Simulation summary

Calculations on β-nickel monoaluminide with PBEsol yield a rigidity modulus of 80 GPa and an elastic modulus (E) of 208 GPa. In the lab, it shows a shear modulus of 71.5 GPa (B2, 298 K) and a Young's modulus of 188 GPa (B2, polycrystal, 298 K, stoichiometric).